Calculated properties

* Sr₃Zn₈ (#71): r2SCAN meta-GGA (remark: metallic, and in good metals electrons carry most of the heat) K/μ 2.35, longitudinal sound velocity v_L 3.70 km s⁻¹, sound velocity v_T (shear mode) 1.93 km s⁻¹, average sound speed v_avg 2.16 km s⁻¹, Debye temperature θ_D 227 K, minimum phonon thermal conductivity 0.52 W m⁻¹ K⁻¹
* La₃Zn₄Ga₂ (#12): r2SCAN meta-GGA Zn–Zn nearest-neighbor distance 2.59 angstrom, minimum Zn–Ga interatomic distance 2.62 angstrom, minimum La–Zn interatomic distance 3.22 angstrom
* ordered CaRh₂Sb₁.₅As₀.₅ (#115): r2SCAN meta-GGA Fermi-level DOS projected onto Ca 3d orbitals (per eV per Ca atom) 0.33, Fermi-level DOS projected onto Rh 4d orbitals (per eV per Rh atom) 0.68, Fermi-level DOS projected onto Sb 5s orbitals (per eV per Sb atom) 0.051, Fermi-level DOS projected onto Sb 5p orbitals (per eV per Sb atom) 0.44, Fermi-level DOS projected onto As 4s orbitals (per eV per As atom) 0.11, Fermi-level DOS projected onto As 4p orbitals (per eV per As atom) 0.24
* ordered Mg₀.₇Zn₀.₃ (#12): r2SCAN meta-GGA average volume per atom 19.5 Å^3/atom
* Ti₂Au₂Ga (#65): r2SCAN meta-GGA (remark: elastically unstable) ρ 11.1 g/cm3
* BaMn(PO₄)ClF (#14): r²SCAN+U theoretical direct band gap 1.09 eV
* Sc₄Ru₂Zn (#166): r2SCAN meta-GGA average volume per atom 18.8 Å^3/atom
* Y₅Zn₂Bi (#140): r2SCAN meta-GGA unsigned quadrupole coupling constant (QCC) of Bi 172 MHz, Bi NQR frequency ν_NQR (highest line) 28.7 MHz
* KAu(SO₄)₂ (#15): r²SCAN shifted to the HSE06 gap b-axis refractive index at 589 nm 1.64, index of refraction at 589 nm almost perpendicular to the ab-plane 1.95, n (λ = 589 nm, E at 10° to a) 2.06
* LaPt₃Ge (#99): r2SCAN meta-GGA plasma frequency ω_p 4.40 eV, r.m.s. Fermi speed 4.77 ×10⁵ m/s, ρ·λ 13.7 ×10⁻¹⁶ Ω m², lowest Drude plasma frequency 3.92 eV, maximum plasma energy ħω_p 5.23 eV, product of resistivity and electron mean free path along the most favourable axis 10.7 ×10⁻¹⁶ Ω m²
* C₁₆H₁₇NO₆ (#2): r²SCAN+rVV10 m_e* (DOS) 15 mₑ, effective density of states in the conduction band at room temperature 1.4e+21 per cm³, splitting between the lowest and second-lowest conduction bands 0.08 eV, effective mass of holes 12 mₑ, m_dh* 7.8 mₑ, effective density of states in the valence band at room temperature 5.4e+20 per cm³
* CuMnIn₂Se₄ (#121): r²SCAN+rVV10 K_0 48 GPa